Simulation summary

According to B3LYP-D4/C-PCM with no outer waters, the [Cr(H2PO4)(H2O)5]²⁺ complex in water (octahedral, quartet, ligand bound by 1 phosphoryl O, protonated at phosphoryl O ×2; ligand, in any protonation state: phosphate) has a bond length from Cr to the ligand's phosphoryl O of 1.921 Å, a shortest Cr–OH2 bond length of 2.000 Å and a maximum Cr–O(water) bond length of 2.021 Å.